DFT results

Crystal & Space group & Case & Theory & Remark & Calculated bandgap energy [eV] \\
\hline
Cu2HgSnSTe3 & Cm & pressure: 4.5 GPa & HSEsol & doubtful & 0.63 \\